Simulation summary

compound & space group & functional & result \\
\hline
Na2SiP2 & Ibam & r²SCAN & Si–P nearest-neighbor distance 2.26 Å; Na–P nearest-neighbor distance 2.89 Å \\
Gd3Ni & Pnma & r²SCAN & Gd–Ni nearest-neighbor distance 2.77 Å \\
AlPt2SrZn & I-4m2 & r²SCAN & Pt–Al nearest-neighbor distance 2.54 Å; Pt–Zn nearest-neighbor distance 2.54 Å; Sr–Pt nearest-neighbor distance 3.27 Å \\
LaMn2NP & Cmcm & r²SCAN & Mn–N nearest-neighbor distance 1.93 Å; Mn–P nearest-neighbor distance 2.48 Å; La–N nearest-neighbor distance 2.65 Å \\
Ni4PtY & F-43m & r²SCAN & nearest-neighbour Ni–Ni distance 2.39 Å; Ni–Pt nearest-neighbor distance 2.85 Å; Y–Ni nearest-neighbor distance 2.85 Å \\
Cs3Ag2VCl9 & P-3m1 & r2SCAN+U+rVV10 & V–Cl nearest-neighbor distance 2.40 Å; Ag–Cl nearest-neighbor distance 2.55 Å; Cs–Cl nearest-neighbor distance 3.58 Å \\
Sc3Mg3Zn2 & R3m & r²SCAN & Sc–Zn nearest-neighbor distance 2.94 Å; nearest-neighbour Mg–Mg distance 2.95 Å; Sc–Mg nearest-neighbor distance 2.96 Å \\
Ca2Ge3Pd4Zn & P-4m2 & r²SCAN & Pd–Ge nearest-neighbor distance 2.44 Å; Pd–Zn nearest-neighbor distance 2.52 Å; Ca–Pd nearest-neighbor distance 3.26 Å \\
ordered Cs1.5Rb0.5AuH3 & P-3m1 & r2SCAN+rVV10 & Au–H nearest-neighbor distance 1.71 Å; Rb–H nearest-neighbor distance 2.79 Å; Cs–H nearest-neighbor distance 2.93 Å \\
SnVY & P4/nmm & r²SCAN & V–Sn nearest-neighbor distance 2.84 Å; Y–Sn nearest-neighbor distance 3.09 Å \\
Na2PaS4Ti & P2/m & r²SCAN & Ti–S nearest-neighbor distance 2.61 Å; Pa–S nearest-neighbor distance 2.70 Å; Na–S nearest-neighbor distance 2.81 Å \\
Ag3Ba2GaSn4 & P-4m2 & r²SCAN & Ag–Sn nearest-neighbor distance 2.77 Å; Ga–Sn nearest-neighbor distance 2.83 Å; Ba–Sn nearest-neighbor distance 3.62 Å \\